Computed values

Q: What does rev-vdW-DF2 give for the elementary step Ti(CH3CH(CH3)O)* ⟶ Ti* + CH3CH(CH3)O* on N/Ti-terminated TiN(100)?
A: The Ti-O separation at the saddle point for the dissociating bond is 4.05 angstrom, the TS imaginary mode frequency with a frozen slab (absolute value) is 80 1/cm, the net Bader charge on the adsorbate in the activated complex is -0.05 e and the ΔE_ZPE‡ for the forward reaction is -0.02 eV.